[r2SCAN meta-GGA] TlAmMo2O8 [P4/nnc, no. 126]: energy above the hull (EAH) = 0.0 meV per atom, atomisation energy per atom = 5.51 eV per atom, mass per unit volume = 6.73 g/cc, formation enthalpy with spin-orbit coupling = -2.305 eV per atom